First-principles data

- CaPt3B (space group P-31m), neutral Ca vacancy (14-fold site), 30-atom cell: DFT (r2SCAN) mean outward shift of the defect site's first shell of neighbours -0.056 Å, largest shift of a host atom 0.622 Å